Task: estimate the rMS-RPBEl result for BeCdSeTe (Pmm2) (+1.5% uniaxial strain along [001]).
Answer: mean atomic volume 26.0 Å^3/atom